Computed values

CuAl2S3I (No. 8), +4.5% uniaxial strain along [100] by HSE06 -> calculated smallest valence-to-conduction band gap at the same k-point 2.758 eV, strain energy 10.59 meV per atom, σ (uniaxial, tension positive) 3.294 GPa